Calculated properties

Formula & Space group & Functional & Result \\
\hline
MgPd4Sb & C2/m & DFT (PBEsol) & DOS within ~0.4 eV of E_F 0.394 states/eV per atom \\
BaSrIrBiO6 & P1 & HSE06 hybrid DFT & highest spin moment of any atom 1.019 Bohr magnetons \\